First-principles data

Hf3≡O• dangling bond near the a-HfO2/1L WS2 interface, 1.8 Å into the amorphous HfO2 from interface 1, total charge 0, reaction: O-H + H′2 → O-H′ + HH′ by r2SCAN+rVV10 + harmonic transition-state theory (remark: one path at one site in one model; an end point may not be fully relaxed; more than one step, with one saddle converged; the path dips below its end; only H's modes are counted; no tunnelling; not checked against measurements) → H/D KIE for the reverse step at 125 °C 3.0, H/D KIE for the reverse step at 400 °C 2.5
Ge DB with Ge_2O backbonding near the SiO2/Ge(001) interface, 0.6 Å into the Ge from interface 1, total charge 0, reaction: Ge• + HCl → Ge-Cl + H by r2SCAN + harmonic transition-state theory (remark: one path at one site in one model; a route with other bond changes is lower; the released atom ends up bonded, not free; an end point may not be fully relaxed; may include a change elsewhere in the stack; more than one step, with one saddle converged; only H's modes are counted; no tunnelling; not checked against measurements) → H/D KIE for the reverse step at 125 °C 2.6, H/D KIE for the reverse step at 400 °C 1.9
regular Al–O bond near the a-Al2O3/monolayer MoS2 interface, 2.1 Å into the amorphous Al2O3 from interface 1, total charge 0, reaction: Al-O + H2 → Al-H + H-O by r2SCAN+rVV10 + harmonic transition-state theory (remark: one path at one site in one model; may include a change elsewhere in the stack; the end differs between HSE06 and r2SCAN; only H's modes are counted, with one too many at the saddle; no tunnelling; not checked against measurements) → H/D KIE for the reverse step at 125 °C 1.5, H/D KIE for the reverse step at 400 °C 1.3
an O vacancy near the interface of amorphous Y2O3 on amorphous SiO2, 0.7 Å into the amorphous Y2O3 from interface 1, total charge 0, reaction: the O vacancy + H2 → 2 H on its cations by r2SCAN + harmonic transition-state theory (remark: one path at one site in one model; the H2 is bound to the site; only H's modes are counted; no tunnelling; not checked against measurements) → H/D KIE for the reverse step at 125 °C 1.6, H/D KIE for the reverse step at 400 °C 1.5
a regular Si-Si bond near the interface of SiO2 on relaxed Si0.25Ge0.75(001), 0.7 Å into the Si0.25Ge0.75 from interface 2, total charge 0, reaction: Si-Si + H2O → Si-OH + H-Si by r2SCAN + harmonic transition-state theory (remark: one path at one site in one model; the bonds that change differ from those named; only H's modes are counted; no tunnelling; not checked against measurements) → H/D KIE for the reverse step at 125 °C 1.9, H/D KIE for the reverse step at 400 °C 1.6
threefold-coordinated Si atom with one dangling bond and three O neighbours, near the interface between SiO2 and Si0.75Ge0.25(001) strained to the Si lattice, 3.6 Å into the amorphous SiO2 from interface 2, total charge 0, reaction: Si-H + H2S → Si-SH + H2 by r2SCAN + harmonic transition-state theory (remark: one path at one site in one model; the products have a lower arrangement; only H's modes are counted; no tunnelling; not checked against measurements) → H/D KIE for the reverse step at 125 °C 2.4, H/D KIE for the reverse step at 400 °C 2.2